At the r2SCAN+U level, BiNi2ScO6 [R3] shows a rms displacement at 298 K (Bi, c) of 0.059 Å, a rms displacement at 298 K (Bi, perpendicular to c) of 0.055 Å, a rms displacement at 298 K (Ni, c) of 0.069 Å, a rms displacement at 298 K (Ni, perpendicular to c) of 0.065 Å, a rms displacement at 298 K (Sc, c) of 0.067 Å and a rms displacement at 298 K (Sc, perpendicular to c) of 0.065 Å.
According to r2SCAN+rVV10, BaSr2CaSb2O [I4mm] has a rms displacement at 298 K (Sb, c) of 0.099 Å, a rms displacement at 298 K (Sb, perpendicular to c) of 0.103 Å, a rms displacement at 298 K (O, c) of 0.121 Å and a rms displacement at 298 K (O, perpendicular to c) of 0.090 Å.
According to DFT-r2SCAN, barium aluminum borate difluoride [P-62c] has a rms displacement at 298 K (Ba, c) of 0.087 Å, a rms displacement at 298 K (Ba, perpendicular to c) of 0.089 Å, a rms displacement at 298 K (Al, c) of 0.085 Å, a rms displacement at 298 K (Al, perpendicular to c) of 0.072 Å, a rms displacement at 298 K (B, c) of 0.092 Å and a rms displacement at 298 K (B, perpendicular to c) of 0.071 Å.
According to r2SCAN+rVV10, Ba2Ca2BiPO [I4mm] has a rms displacement at 298 K (P, c) of 0.101 Å, a rms displacement at 298 K (P, perpendicular to c) of 0.100 Å, a rms displacement at 298 K (O, c) of 0.117 Å and a rms displacement at 298 K (O, perpendicular to c) of 0.087 Å.
At the DFT-r2SCAN level, La4FeOS6 [Cm] shows a rms displacement at 298 K (La, a) of 0.113 Å, a rms displacement at 298 K (La, b) of 0.109 Å, a rms displacement at 298 K (La, c) of 0.099 Å, a rms displacement at 298 K (Fe, a) of 0.103 Å, a rms displacement at 298 K (Fe, b) of 0.100 Å and a rms displacement at 298 K (Fe, c) of 0.129 Å.
At the r2SCAN+U level, MnIn2F6 [P-1] shows a rms displacement at 298 K (Mn, a) of 0.112 Å, a rms displacement at 298 K (Mn, b) of 0.099 Å, a rms displacement at 298 K (Mn, c) of 0.102 Å, a rms displacement at 298 K (In, a) of 0.118 Å, a rms displacement at 298 K (In, b) of 0.090 Å and a rms displacement at 298 K (In, c) of 0.084 Å.
At the DFT-r2SCAN level, BaMg3TiN4 [Cm] shows a rms displacement at 298 K (Ti, a) of 0.060 Å, a rms displacement at 298 K (Ti, b) of 0.058 Å, a rms displacement at 298 K (Ti, c) of 0.058 Å, a rms displacement at 298 K (N, a) of 0.078 Å, a rms displacement at 298 K (N, b) of 0.071 Å and a rms displacement at 298 K (N, c) of 0.077 Å.
According to r2SCAN+rVV10, MnPd2O6 [P-31m] has a rms displacement at 298 K (Mn, c) of 0.091 Å, a rms displacement at 298 K (Mn, perpendicular to c) of 0.054 Å, a rms displacement at 298 K (Pd, c) of 0.087 Å, a rms displacement at 298 K (Pd, perpendicular to c) of 0.050 Å, a rms displacement at 298 K (O, c) of 0.092 Å and a rms displacement at 298 K (O, perpendicular to c) of 0.069 Å.
According to r2SCAN+rVV10, brushite CaHPO4·2H2O has a rms displacement at 298 K (P, a) of 0.080 Å, a rms displacement at 298 K (P, b) of 0.086 Å, a rms displacement at 298 K (P, c) of 0.084 Å, a rms displacement at 298 K (O, a) of 0.125 Å, a rms displacement at 298 K (O, b) of 0.109 Å and a rms displacement at 298 K (O, c) of 0.125 Å.
At the DFT-r2SCAN level, LuYO2(O2) [Cm] shows a rms displacement at 298 K (Lu, a) of 0.062 Å, a rms displacement at 298 K (Lu, b) of 0.061 Å, a rms displacement at 298 K (Lu, c) of 0.060 Å, a rms displacement at 298 K (Y, a) of 0.063 Å, a rms displacement at 298 K (Y, b) of 0.060 Å and a rms displacement at 298 K (Y, c) of 0.061 Å.
At the DFT-r2SCAN level, Zn2(AsO4)(OH) [Pnnm] shows a rms displacement at 298 K (Zn, a) of 0.113 Å, a rms displacement at 298 K (Zn, b) of 0.095 Å, a rms displacement at 298 K (Zn, c) of 0.084 Å, a rms displacement at 298 K (H, a) of 0.129 Å, a rms displacement at 298 K (H, b) of 0.162 Å and a rms displacement at 298 K (H, c) of 0.210 Å.
At the DFT-r2SCAN level, Na3Sc(BO3)2 [P21/c] shows a rms displacement at 298 K (Na, a) of 0.121 Å, a rms displacement at 298 K (Na, b) of 0.133 Å, a rms displacement at 298 K (Na, c) of 0.137 Å, a rms displacement at 298 K (Sc, a) of 0.073 Å, a rms displacement at 298 K (Sc, b) of 0.070 Å and a rms displacement at 298 K (Sc, c) of 0.094 Å.
According to DFT-r2SCAN, cadmium metavanadate [C2/m] has a rms displacement at 298 K (O, a) of 0.133 Å, a rms displacement at 298 K (O, b) of 0.105 Å and a rms displacement at 298 K (O, c) of 0.106 Å.
At the DFT-r2SCAN level, SrMgP3O2N5 [P21/c] shows a rms displacement at 298 K (Sr, a) of 0.093 Å, a rms displacement at 298 K (Sr, b) of 0.084 Å, a rms displacement at 298 K (Sr, c) of 0.095 Å, a rms displacement at 298 K (Mg, a) of 0.077 Å, a rms displacement at 298 K (Mg, b) of 0.067 Å and a rms displacement at 298 K (Mg, c) of 0.083 Å.
According to DFT-r2SCAN, Ag6SiO4(SeO4) [I41/amd] has a rms displacement at 298 K (Ag, c) of 0.116 Å, a rms displacement at 298 K (Ag, perpendicular to c) of 0.116 Å, a rms displacement at 298 K (Si, c) of 0.087 Å, a rms displacement at 298 K (Si, perpendicular to c) of 0.085 Å, a rms displacement at 298 K (Se, c) of 0.088 Å and a rms displacement at 298 K (Se, perpendicular to c) of 0.089 Å.
At the DFT-r2SCAN level, MgGa2SiAs4 [I-42m] shows a rms displacement at 298 K (Mg, c) of 0.114 Å, a rms displacement at 298 K (Mg, perpendicular to c) of 0.106 Å, a rms displacement at 298 K (Ga, c) of 0.098 Å, a rms displacement at 298 K (Ga, perpendicular to c) of 0.095 Å, a rms displacement at 298 K (Si, c) of 0.083 Å and a rms displacement at 298 K (Si, perpendicular to c) of 0.088 Å.